Calculated properties

crystal & space group & functional & E$_f$ [eV per atom] \\
\hline
Ba$_2$CaHfZr$_2$O$_9$ & #38 & DFT-PBEsol & -3.56 \\
FeCoNi & #107 & DFT-PBE & -0.01 \\